First-principles data

Compound & Symmetry & System & Functional & Remark & Result \\
\hline
CaH$_{6}$LuNa & P$\bar{6}$ & at 5 GPa & DFT (r2SCAN) & - & lowest Γ-point phonon frequency excluding acoustic modes (imaginary reported as negative) 71.30 cm^-1 \\
GeNi$_{2}$Sc$_{2}$ & Immm & - & PET-OMAD-S (machine-learned potential) & - & lowest Γ-point phonon frequency excluding acoustic modes (imaginary reported as negative) 100.4 cm^-1 \\
Au$_{2}$GaSr & R$\bar{3}$m & - & SevenNet-0 (machine-learned potential) & - & lowest Γ-point phonon frequency excluding acoustic modes (imaginary reported as negative) 55.65 cm^-1 \\
AgAuBa$_{4}$Mg$_{2}$Sn$_{4}$ & Imm2 & - & DFT (PBEsol) & doubtful: it relaxed to a cell whose proportions differ from the given one's by over 8% & lowest Γ-point phonon frequency excluding acoustic modes (imaginary reported as negative) 30.61 cm^-1 \\
Be$_{2}$HgSSe$_{2}$ & Cmc2$_{1}$ & - & vdW-DF3-opt2 & - & lowest Γ-point phonon frequency excluding acoustic modes (imaginary reported as negative) 39.67 cm^-1 \\
MgS$_{3}$TeZn$_{3}$ & P3m1 & - & DFT (PBEsol) & - & lowest Γ-point phonon frequency excluding acoustic modes (imaginary reported as negative) 31.63 cm^-1; direction-averaged lattice contribution to the thermal conductivity at 300 K 5.644 W/(m·K); lattice thermal conductivity perpendicular to the c axis at 300 K 6.773 W/(m·K); c-axis component of the lattice thermal conductivity tensor at 300 K 3.387 W/(m·K); direction-averaged lattice contribution to the thermal conductivity at 300 K with every element isotopically pure 5.830 W/(m·K) \\
Al$_{3}$V$_{2}$ & C2/m & uniaxial strain ε = -1% along [001] & PET-OMAD-S (machine-learned potential) & - & lowest Γ-point phonon frequency excluding acoustic modes (imaginary reported as negative) 208.4 cm^-1 \\
ZnHg4SSeTe3 & Cm, monoclinic & - & MACE-MPA-0 (machine-learned potential) & - & lowest Γ-point phonon frequency excluding acoustic modes (imaginary reported as negative) 21.77 cm^-1 \\